Simulation summary

| compound | theory | remark | dissociation energy at 0 K [eV] |
|---|---|---|---|
| gas-phase dissociation InMe(NHMe)⁻ → In(NHMe) + CH3⁻ | ωB97M-V//ωB97X-D3(BJ) | not checked against measurements | 2.33 |